First-principles data

According to PBE+U, Ba3ZnV2O9 [P-3m1] has a magnetic moment per atom of 0.00 μB/atom. At the DFT-PBEsol level, cubic perovskite potassium trifluoronickelate [Pm-3m] (remark: not the ground state) shows a magnetic moment per atom of 0.40 μB/atom. At the DFT-PBE level, K2LiOs2O6 [R-3] shows a magnetic moment per atom of 0.09 μB/atom. According to DFT (r2SCAN), BiVTe4 [C2/m] has a magnetic moment per atom of 0.25 μB/atom. According to DFT-PBE, KMnS2 [C2/c] has a magnetic moment per atom of 0.50 μB/atom. At the RPBE level, FeCo2Ni [P4/mmm] (-1% uniaxial deformation along [100]) shows a magnetic moment per atom of 1.58 μB/atom. According to PBE+U, CdCoF4 [Cmmm] has a magnetic moment per atom of 0.50 μB/atom. According to DFT (r2SCAN), CrNbS4 [Cmmm] (spins ferromagnetic) has a magnetic moment per atom of 0.46 μB/atom.